DFT results

formula & symmetry & case & method & substitution energy E$_{sub}$ [eV] \\
\hline
trigonal Pt$_{2}$Ge & P31m, no. 157 & nickel atom occupying a platinum lattice site (Ni$_{\mathrm{Pt}}$) (11-fold site), 1 in 18 & HSE & 0.39 \\